## isolated He⁰–O⁰ atom pair, state: lowest found, energy reference: free atoms
scalar-relativistic r2SCAN results
remark: not checked against measurements
interaction energy at a separation of 2 Å: 0.129 eV
interaction energy at a separation of 2.2 Å: 0.054 eV
interaction energy at a separation of 2.4 Å: 0.022 eV

## solid Ga2(C12H18N2O2)(Me)4 (C12H18N2O2 has SMILES CC([O-])=CC(C)=NCCN=C(C)C=C(C)[O-]), P-1 molecular crystal, 1 f.u. per primitive unit cell, hypothetical packing using the Al analogue as template
PBE0-D4//rev-vdW-DF2 results
remark: the same calculation in rev-vdW-DF2 missed its lab check on differences between like compounds
ΔE_sub (static, no vibrations): 143.0 kJ/mol
enthalpy of sublimation at 298 K: 137.5 kJ/mol
D4 London dispersion contribution to the sublimation energy (no vibrations): 147.4 kJ/mol

## indium phosphide (InP), point defect F_{P}, charge-neutral defect, F relaxed from the lattice site to an interstitial-like position next to a vacancy
r²SCAN results
distance of the fluorine atom from its nominal lattice position: 1.16 Å

## amorphous mixed oxide of indium, gallium and zinc in the atomic proportions 2:1:2, Zn atom (bonded to 4 O; 3.79 Å from the defect) at an O vacancy holding one H (charge -1; as H on metal; the missing O was bonded to 2 In and 2 Zn; nearest metals Zn at 2.0 Å, In at 2.1 Å, In at 2.3 Å, Zn at 2.4 Å and Ga at 2.7 Å)
r²SCAN results
remark: not checked against measurements; a learned potential made the glass; it may ionize in a larger cell; metals trap two of the electrons, and in HSE06 such forms are almost never as stable as charge +1; without the cell's charged background, about 0.2 eV higher per unit of positive charge; with the core hole its sign may differ
initial-state Zn 1s binding energy relative to the average for zinc in the defect-free film: 0.22 eV
initial-state Zn 1s core-level shift (CLS) from the same atom's binding energy in the pristine structure: 0.08 eV

## hydrogenated amorphous silicon carbonitride (SiCN:H) with 39% H (modelled as Si36N22C28H54), reaction Si-N + H2O → Si-OH + H-N of one molecule with one Si-N bond, at one 1.77 Å bond picked for a low transition state, with the attacked Si bonded to 2 N and 2 C, and the leaving N to 1 H and 2 Si at angles of 116° and 118° to the bond
r2SCAN+rVV10 results
remark: barely checked against measurements; the glass is a bond-switching model; probably about 0.2 eV too low, to judge by coupled cluster on molecules; leaves out any barrier to the bond's final parting
transition state energy ETS (referenced to the free gas and pristine glass): 0.35 eV
reaction barrier measured from the molecule's most stable state beside the bond: 0.79 eV

## Cu2O(100) model of the Cu native oxide, with 5.6 bridging OH sites per nm², H2 adsorbed on a full inhibitor layer of ethanol (bound by EtOH + OH* → C2H5O* + H2O; 5.6 per nm²), in-plane cell area 1.43 nm²
optB88-vdW//r2SCAN+rVV10 results
remark: r2SCAN+rVV10 missed its lab check on layers' densities and losses
energy change on adsorption of the intact molecule (negative if bound): -0.06 eV

## H-terminated Si(111) (one H per surface Si atom), etch step (*Si)3Si• + COF2(g) → (*Si)3SiF + COF(g) (the dangling bond taking F from COF2), A_cell = 1.15 nm²
r2SCAN+rVV10 results
transition-state shift in the cell's outward dipole moment, referenced to the surface before the step: -0.21 e Å
TS Hirshfeld charge (reacting Si atom): 0.09 e
TS Hirshfeld charge (reacting C atom): 0.25 e
TS Hirshfeld charge (reacting F atom): -0.09 e
post-reaction outward dipole of the simulation cell minus that of the pre-reaction surface (any gas-phase product excluded): -0.13 e Å

## Sc-doped rutile TiO2 with 2 Sc replacing Ti and 1 O vacancy per 8 formula units, lowest arrangement found, (110) film clamped to the lattice of IrO2, space group Imm2, the ideal rutile cell's axes a ≤ b
LDA results
remark: not checked against measurements; for one orientation of the dopants
lattice parameter along the a axis: 4.502 Å
b-axis lattice constant: 4.502 Å
lattice parameter c: 3.141 Å
V per formula unit: 31.72 Å^3
largest cell-angle deviation Δθ_max from 90°: 4.8 °

## adsorbed CH2CH on W(110)
RPBE//rev-vdW-DF2 results
remark: the same calculation in rev-vdW-DF2 missed its lab check
formation energy ΔEf with respect to gaseous CH4 and H2: 1.38 eV

## the gas-phase dissociation In(C5Me5)Me → In(C5Me5) + CH3
B2GP-PLYP-D3(BJ)//ωB97X-D3(BJ) results
remark: not checked against measurements
0 K bond dissociation energy: 0.20 eV

## fluorinated α-Al2O3(0001) with 15.3 F/nm², reaction Al(hfac)* + F* + Hhfac(g) → Al(hfac)2* + HF(g) at a top Al atom (originally bonded to 3 O and 3 F), 1.37 nm² slab cell
ωB97M-V//r2SCAN+rVV10 results
remark: not checked against measurements; a state may be metastable
energy of reaction for ligand uptake: 0.29 eV

## amorphous AlOF model, top Al atom (originally bonded to 4 F and 2 O) carrying 2 Br (the surface has 2 F fewer), reconstructed surface, 1.39 nm² cell
r2SCAN+rVV10 results
remark: a state may be metastable; one site of one small amorphous model
QTAIM charge of the Al atom: 2.57 e
total ligand charge from Bader analysis: -1.56 e
outward atomic displacement of Al: -0.05 Å
bond length from the Al atom to its nearest bonded surface atom: 1.83 Å
remaining back-bond count of the Al atom to the surface: 4